bare TiN(100), reaction [C9H15N2]* + Ru(tmm)(CO)3 → [C9H15N2]Ru(tmm)(CO)2* + CO (Ru(tmm)(CO)3 = tricarbonyl(trimethylenemethane)ruthenium) at a full inhibitor layer of 1,3-diisopropylimidazol-2-ylidene (bound by IiPr → C9H15N2* + ½ H2; 1.7 per nm²), less one molecule per cell,, 1.78 nm² cell, gas at 10 Pa by transition-state theory on rev-vdW-DF2//r2SCAN+rVV10 (remark: not checked against measurements; a lower path may exist; an upper limit; from a constrained structure, not a true saddle; other bonds change too; the final products' energy is unknown; the true top may be higher; with estimated vibrations) -> lg(r_net / s⁻¹) per site, competing pathways excluded, T = 150 °C -25.9, lg(r_net / s⁻¹) per site, competing pathways excluded, T = 250 °C -21.5, lg(r_net / s⁻¹) per site, competing pathways excluded, T = 350 °C -18.4
amorphous HfO₂ with 6.7 OH/nm², reaction Mo(NMe2)4 → Mo(NMe2)3* + NMe2* (Mo(NMe2)4 = tetrakis(dimethylamido)molybdenum), cell footprint 1.19 nm², gas pressure set to 10 Pa by transition-state theory on rev-vdW-DF2//r2SCAN+rVV10 (remark: this method missed its lab check on sticking probabilities; a lower path may exist; a spin crossing wasn't calculated; a structure isn't fully relaxed; crowded by its periodic images; one patch of a glass that a learned potential made; other bonds change too; the path was followed in a higher electronic state; the product can fall back, so it assumes a further step that takes 1 s; with estimated vibrations) -> lg(r_net / s⁻¹) per site, competing pathways excluded, T = 150 °C -21.7, lg(r_net / s⁻¹) per site, competing pathways excluded, T = 250 °C -21.2, lg(r_net / s⁻¹) per site, competing pathways excluded, T = 350 °C -20.9, lg(r_net / s⁻¹) per site, competing pathways excluded, T = 450 °C -20.7
uncovered cubic TaN(100) in a distorted form, reaction HfCl4 → HfCl3* + Cl* at a full inhibitor layer of aniline (bound by aniline → C6H6N* + ½ H2; 3.9 per nm²), less one molecule per cell,, cell footprint 1.54 nm², gas pressure set to 10 Pa by transition-state theory on r2SCAN+rVV10 (remark: not checked against measurements; its electronic state is in doubt; the ideal slab's distortion is peculiar to this cell; the product can fall back, so it assumes a further step that takes 1 s; with estimated vibrations) -> lg(r_net / s⁻¹) per site, competing pathways excluded, T = 150 °C -0.3, lg(r_net / s⁻¹) per site, competing pathways excluded, T = 250 °C -0.3, lg(r_net / s⁻¹) per site, competing pathways excluded, T = 350 °C -0.2
amorphous TiO₂ with 4.1 OH per nm², functionalized through O-H* + Mo(cht)(CO)₃ → O-Mo(CO)₃(cht·H)*, cht = cycloheptatriene, reaction Mo(CO)3(cht·H)* + H2 → MoH(CO)3(cht·H)* + H* (with that H on an atom that held the fragment), cell footprint 1.46 nm², gas pressure set to 10 Pa by transition-state theory on ωB97M-V//r2SCAN+rVV10 (remark: not checked against measurements; a higher saddle may lie on the way; one patch of a glass that a learned potential made; the product can fall back, so it assumes a further step that takes 1 s; with estimated vibrations) -> lg(r_net / s⁻¹) per site, competing pathways excluded, T = 150 °C -8.9, lg(r_net / s⁻¹) per site, competing pathways excluded, T = 250 °C -8.4, lg(r_net / s⁻¹) per site, competing pathways excluded, T = 350 °C -8.0, lg(r_net / s⁻¹) per site, competing pathways excluded, T = 450 °C -7.7
amorphous MoO3 with 4.1 OH per nm² (a model of molybdenum's native oxide), carrying the product of Ru(dmbd)(CO)3 → Ru(dmbd)(CO)2* + CO, reaction Ru(dmbd)(CO)2* + H2 → RuH(dmbd)(CO)2* + H* (with that H on an atom that held the fragment), cell footprint 1.46 nm², gas pressure set to 10 Pa by transition-state theory on optB88-vdW//r2SCAN+rVV10 (remark: not checked against measurements; a structure isn't fully relaxed; from a constrained structure, not a true saddle; its electronic state is in doubt; one patch of a glass that a learned potential made; the adsorbed and transition states count from slightly different forms of the surface; the precursor's own reaction is doubtful; the product can fall back, so it assumes a further step that takes 1 s; the reference surface relaxed to a lower form; with estimated vibrations) -> lg(r_net / s⁻¹) per site, competing pathways excluded, T = 150 °C -6.6, lg(r_net / s⁻¹) per site, competing pathways excluded, T = 250 °C -6.1, lg(r_net / s⁻¹) per site, competing pathways excluded, T = 350 °C -6.9, lg(r_net / s⁻¹) per site, competing pathways excluded, T = 450 °C -7.4
bare Co(0001), reaction Hf(NMe2)4 → C8H23HfN4* + H* (by C-H scission; Hf(NMe2)4 = tetrakis(dimethylamido)hafnium) at a full inhibitor layer of butylphosphonic acid (bound by BuPO3H2 → PC4H10O3* + ½ H2; 5.4 per nm²), 1.47 nm² cell, gas at 10 Pa by transition-state theory on rev-vdW-DF2//r2SCAN+rVV10 (remark: not checked against measurements; a surface atom is drawn up, over an unknown barrier; from a constrained structure, not a true saddle; the final products' energy is unknown; with estimated vibrations) -> lg(r_net / s⁻¹) per site, competing pathways excluded, T = 150 °C -83.0, lg(r_net / s⁻¹) per site, competing pathways excluded, T = 250 °C -68.2, lg(r_net / s⁻¹) per site, competing pathways excluded, T = 350 °C -58.1
clean Pt(111), reaction Ru(tmm)(CO)3 → Ru(tmm)(CO)2* + CO* (Ru(tmm)(CO)3 = tricarbonyl(trimethylenemethane)ruthenium) at a full inhibitor layer of 3-hexyne (bound by hexyne → C6H9* + ½ H2; 3.0 per nm²), cell footprint 1.67 nm², gas pressure set to 10 Pa by transition-state theory on r2SCAN+rVV10 (remark: not checked against measurements; a higher saddle may lie on the way; a surface atom is drawn up, over an unknown barrier; an unconfirmed saddle; the inhibitors move aside, over an unknown barrier; the product can fall back, so it assumes a further step that takes 1 s; with estimated vibrations) -> lg(r_net / s⁻¹) per site, competing pathways excluded, T = 150 °C -27.3, lg(r_net / s⁻¹) per site, competing pathways excluded, T = 250 °C -24.2, lg(r_net / s⁻¹) per site, competing pathways excluded, T = 350 °C -22.4
clean Ru(0001), reaction [C4H10O3Si]* + Ru(tmm)(CO)3 → [C4H10O3Si]Ru(tmm)(CO)2* + CO (Ru(tmm)(CO)3 = tricarbonyl(trimethylenemethane)ruthenium) at a full inhibitor layer of butyltrihydroxysilane (bound by Si(nBu)(OH)3 → SiC4H11O3* + ½ H2; 5.1 per nm²), less one molecule per cell,, cell footprint 1.57 nm², gas pressure set to 10 Pa by transition-state theory on optB88-vdW//r2SCAN+rVV10 (remark: not checked against measurements; the reference layer relaxed to a lower form; with estimated vibrations) -> lg(r_net / s⁻¹) per site, competing pathways excluded, T = 150 °C -22.2, lg(r_net / s⁻¹) per site, competing pathways excluded, T = 250 °C -18.1, lg(r_net / s⁻¹) per site, competing pathways excluded, T = 350 °C -15.4
amorphous Ta2O5 with 4.7 OH per nm², carrying the product of O-H* + MoOF4 → O-MoOF3* + HF, reaction MoOF3* + H2 → MoHF3(OH)*, 1.27 nm² cell, gas at 10 Pa by transition-state theory on ωB97M-V//r2SCAN+rVV10 (remark: not checked against measurements; one patch of a glass that a learned potential made; the precursor's own reaction is doubtful; the product can fall back, so it assumes a further step that takes 1 s; the slab has a lower form; with estimated vibrations) -> lg(r_net / s⁻¹) per site, competing pathways excluded, T = 150 °C -25.9, lg(r_net / s⁻¹) per site, competing pathways excluded, T = 250 °C -21.1, lg(r_net / s⁻¹) per site, competing pathways excluded, T = 350 °C -19.3, lg(r_net / s⁻¹) per site, competing pathways excluded, T = 450 °C -18.0
amorphous SiO₂ with 4.1 OH/nm², reaction O-H* + Ru(EtCp)2 → O-Ru(EtCp)* + EtCpH (Ru(EtCp)2 = bis(ethylcyclopentadienyl)ruthenium) at a full inhibitor layer of 1,3-diisopropylimidazol-2-ylidene (bound by IiPr + H* → C9H17N2*; 0.7 per nm²), cell footprint 1.45 nm², gas pressure set to 10 Pa by transition-state theory on r2SCAN+rVV10 (remark: not checked against measurements; one patch of a glass that a learned potential made; the product can fall back, so it assumes a further step that takes 1 s; the slab has a lower form; with estimated vibrations) -> lg(r_net / s⁻¹) per site, competing pathways excluded, T = 250 °C -14.8, lg(r_net / s⁻¹) per site, competing pathways excluded, T = 350 °C -11.8
clean W(110), reaction [C3H4F3S]* + MoCl5 → Cl* + [C3H4F3S]MoCl4* at a full inhibitor layer of CF3C2H4SH (bound by CF3C2H4SH → C3H4SF3* + ½ H2; 6.1 per nm²), less one molecule per cell,, cell footprint 1.48 nm², gas pressure set to 10 Pa by transition-state theory on optB88-vdW//r2SCAN+rVV10 (remark: not checked against measurements; from a constrained structure, not a true saddle; the reference layer relaxed to a lower form; the top may be a constrained point on the way into the layer; with estimated vibrations) -> lg(r_net / s⁻¹) per site, competing pathways excluded, T = 250 °C -7.9, lg(r_net / s⁻¹) per site, competing pathways excluded, T = 400 °C -6.5, lg(r_net / s⁻¹) per site, competing pathways excluded, T = 550 °C -5.5
amorphous Al₂O₃ carrying chemisorbed O-Co(C₅H₅)* (from CoCp2 + O-H*, CpH eliminated), 7.2 OH per nm², reaction Co(C5H5)* + H2 → CoH(C5H5)* + H* (with that H on an atom that held the fragment), cell footprint 1.11 nm², gas pressure set to 10 Pa by transition-state theory on optB88-vdW//r2SCAN+rVV10 (remark: not checked against measurements; includes a rearrangement of the surface; its electronic state is in doubt; one patch of a glass that a learned potential made; the precursor's own reaction is doubtful; the product can fall back, so it assumes a further step that takes 1 s; the product is barely a minimum; the reference surface isn't in its lowest form; the slab has a lower form; with estimated vibrations) -> lg(r_net / s⁻¹) per site, competing pathways excluded, T = 150 °C -16.3, lg(r_net / s⁻¹) per site, competing pathways excluded, T = 250 °C -15.5, lg(r_net / s⁻¹) per site, competing pathways excluded, T = 350 °C -15.0, lg(r_net / s⁻¹) per site, competing pathways excluded, T = 450 °C -14.6
(2×1)-reconstructed Si(100) with each dimer capped by one OH and one H (OH groups all on the same side of the row), reaction O-H* + MoCl5 → O-MoCl4* + HCl at a full inhibitor layer of (dimethylamino)trimethylsilane (bound by SiMe3(NMe2) + H* → SiC3H9* + C2H7N; 3.4 per nm²), less one molecule per cell,, cell footprint 1.18 nm², gas pressure set to 10 Pa by transition-state theory on rev-vdW-DF2//r2SCAN+rVV10 (remark: not checked against measurements; an electron may have moved between the precursor and the surface; its electronic state is in doubt; with estimated vibrations) -> lg(r_net / s⁻¹) per site, competing pathways excluded, T = 250 °C -4.9, lg(r_net / s⁻¹) per site, competing pathways excluded, T = 400 °C -4.2, lg(r_net / s⁻¹) per site, competing pathways excluded, T = 550 °C -3.6
clean Cu(111), reaction [C8H17O3P]H* + Hf(NMe2)4 → [C8H17O3P]Hf(NMe2)3* + HNMe2 (Hf(NMe2)4 = tetrakis(dimethylamido)hafnium) at a full inhibitor layer of octylphosphonic acid (bound by OctPO3H2 → PC8H18O3* + ½ H2; 5.4 per nm²), cell footprint 1.48 nm², gas pressure set to 10 Pa by transition-state theory on r2SCAN+rVV10 (remark: not checked against measurements; from a constrained structure, not a true saddle; the final products' energy is unknown; with estimated vibrations) -> lg(r_net / s⁻¹) per site, competing pathways excluded, T = 150 °C -109.8, lg(r_net / s⁻¹) per site, competing pathways excluded, T = 250 °C -89.9, lg(r_net / s⁻¹) per site, competing pathways excluded, T = 350 °C -76.3
clean Mo(110), reaction [C6H13S]* + MoO2Cl2 → Cl* + [C6H13S]MoO2Cl* at a full inhibitor layer of hexanethiol (bound by HexSH → C6H13S* + ½ H2; 5.9 per nm²), cell footprint 1.54 nm², gas pressure set to 10 Pa by transition-state theory on rev-vdW-DF2//r2SCAN+rVV10 (remark: not checked against measurements; from a constrained structure, not a true saddle; other bonds change too; the top may be a constrained point on the way into the layer; with estimated vibrations) -> lg(r_net / s⁻¹) per site, competing pathways excluded, T = 250 °C -21.5, lg(r_net / s⁻¹) per site, competing pathways excluded, T = 400 °C -16.8, lg(r_net / s⁻¹) per site, competing pathways excluded, T = 550 °C -13.8
hydroxyl-covered hexagonal La₂O₃(0001) (OH coverage 10.0 nm⁻²), reaction MoCl5 → MoCl4* + Cl* at a full inhibitor layer of butanethiol (bound by BuSH + OH* → C4H9S* + H2O; 5.8 per nm²), cell footprint 1.20 nm², gas pressure set to 10 Pa by transition-state theory on rev-vdW-DF2//r2SCAN+rVV10 (remark: not checked against measurements; a structure isn't fully relaxed; a surface atom is drawn up, over an unknown barrier; from a constrained structure, not a true saddle; the final products' energy is unknown; the slab has a lower form; the surface has many forms, and lower ones may exist; with estimated vibrations) -> lg(r_net / s⁻¹) per site, competing pathways excluded, T = 250 °C -35.7, lg(r_net / s⁻¹) per site, competing pathways excluded, T = 400 °C -28.1, lg(r_net / s⁻¹) per site, competing pathways excluded, T = 550 °C -23.2
(0001) face of beta-Si₃N₄ carrying 6.0 silicon-hydrogen bonds and 6.0 NH groups per square nanometre, reaction Ru(tmm)(CO)3 → Ru(tmm)(CO)2* + CO (Ru(tmm)(CO)3 = tricarbonyl(trimethylenemethane)ruthenium), cell footprint 1.50 nm², gas pressure set to 10 Pa by transition-state theory on optB88-vdW//r2SCAN+rVV10 (remark: r2SCAN+rVV10 missed its lab check on sticking probabilities; from a constrained structure, not a true saddle; with estimated vibrations) -> lg(r_net / s⁻¹) per site, competing pathways excluded, T = 150 °C -14.0, lg(r_net / s⁻¹) per site, competing pathways excluded, T = 250 °C -11.6, lg(r_net / s⁻¹) per site, competing pathways excluded, T = 350 °C -10.0, lg(r_net / s⁻¹) per site, competing pathways excluded, T = 450 °C -8.8
amorphous InGaZnO₄ with 6.9 OH/nm², reaction O-H* + Hf(OtBu)4 → O-Hf(OtBu)3* + tBuOH (Hf(OtBu)4 = tetrakis(tert-butoxo)hafnium), cell footprint 2.33 nm², gas pressure set to 10 Pa by transition-state theory on rev-vdW-DF2//r2SCAN+rVV10 (remark: this method missed its lab check on sticking probabilities; includes a rearrangement of the surface; one patch of a glass that a learned potential made; the adsorbed molecule has a nearly broken bond; the slab has a lower form) -> lg(r_net / s⁻¹) per site, competing pathways excluded, T = 150 °C 4.1, lg(r_net / s⁻¹) per site, competing pathways excluded, T = 250 °C 4.0, lg(r_net / s⁻¹) per site, competing pathways excluded, T = 350 °C 4.0, lg(r_net / s⁻¹) per site, competing pathways excluded, T = 450 °C 4.0
clean TiC (100) facet, reaction [C4H9S]* + Hf(NMe2)4 → NMe2* + [C4H9S]Hf(NMe2)3 (Hf(NMe2)4 = tetrakis(dimethylamido)hafnium) at a full inhibitor layer of butanethiol (bound by BuSH → C4H9S* + H*; 2.5 per nm²), cell footprint 1.21 nm², gas pressure set to 10 Pa by transition-state theory on optB88-vdW//r2SCAN+rVV10 (remark: not checked against measurements; from a constrained structure, not a true saddle; the separated products may be too high; the true top may be higher; with estimated vibrations) -> lg(r_net / s⁻¹) per site, competing pathways excluded, T = 150 °C -6.6, lg(r_net / s⁻¹) per site, competing pathways excluded, T = 250 °C -6.4, lg(r_net / s⁻¹) per site, competing pathways excluded, T = 350 °C -6.3
Si₀.₅Ge₀.₅(100)-(2×1) slab with one H adsorbed on each atom of the surface dimers, reaction Ge-H* + RuCp2 → Ge-Ru(C5H5)* + CpH (RuCp2 = bis(cyclopentadienyl)ruthenium), cell footprint 1.22 nm², gas pressure set to 10 Pa by transition-state theory on rev-vdW-DF2//r2SCAN+rVV10 (remark: this method missed its lab check on sticking probabilities; one random arrangement of the alloy; with estimated vibrations) -> lg(r_net / s⁻¹) per site, competing pathways excluded, T = 150 °C -18.5, lg(r_net / s⁻¹) per site, competing pathways excluded, T = 250 °C -14.1, lg(r_net / s⁻¹) per site, competing pathways excluded, T = 350 °C -11.1, lg(r_net / s⁻¹) per site, competing pathways excluded, T = 450 °C -8.9
clean NiAl (110) facet, reaction Ru(tmm)(CO)3 → C7H5O3Ru* + H* (by C-H scission; Ru(tmm)(CO)3 = tricarbonyl(trimethylenemethane)ruthenium), cell footprint 0.92 nm², gas pressure set to 10 Pa by transition-state theory on optB88-vdW//r2SCAN+rVV10 (remark: r2SCAN+rVV10 missed its lab check on sticking probabilities; a higher saddle may lie on the way; assumes that the H is carried off; the adsorbed molecule has a nearly broken bond; with estimated vibrations) -> lg(r_net / s⁻¹) per site, competing pathways excluded, T = 150 °C 2.0, lg(r_net / s⁻¹) per site, competing pathways excluded, T = 250 °C 1.2, lg(r_net / s⁻¹) per site, competing pathways excluded, T = 350 °C 0.7, lg(r_net / s⁻¹) per site, competing pathways excluded, T = 450 °C 0.4
wz-CoO(0001) with 5.7 bridging OH nm⁻², as a model of the native oxide on cobalt, reaction C4H12NOSi* + H2 → C4H13NOSi + H* at a full inhibitor layer of bis(dimethylamino)dimethylsilane (bound by SiMe2(NMe2)2 + H* → SiC4H12N* + C2H7N; 2.8 per nm²), cell footprint 1.40 nm², gas pressure set to 10 Pa by transition-state theory on r2SCAN+rVV10 (remark: this method missed its lab check on layers' densities and losses) -> lg(r_net / s⁻¹) per site, competing pathways excluded, T = 150 °C -10.5, lg(r_net / s⁻¹) per site, competing pathways excluded, T = 250 °C -6.6, lg(r_net / s⁻¹) per site, competing pathways excluded, T = 350 °C -4.0, lg(r_net / s⁻¹) per site, competing pathways excluded, T = 450 °C -2.5
clean (010) surface of orthorhombic NiSi (Pnma, b < a and b < c), reaction Ru(EtCp)2 → C14H17Ru* + H* (by C-H scission; Ru(EtCp)2 = bis(ethylcyclopentadienyl)ruthenium) at a full inhibitor layer of aniline (bound by aniline → C6H6N* + H*; 2.7 per nm²), less one molecule per cell,, cell footprint 1.13 nm², gas pressure set to 10 Pa by transition-state theory on rev-vdW-DF2//r2SCAN+rVV10 (remark: not checked against measurements; assumes that the H is carried off; crowded by its periodic images; the slab has a lower form; with estimated vibrations) -> lg(r_net / s⁻¹) per site, competing pathways excluded, T = 150 °C -2.7, lg(r_net / s⁻¹) per site, competing pathways excluded, T = 250 °C -2.4, lg(r_net / s⁻¹) per site, competing pathways excluded, T = 350 °C -2.2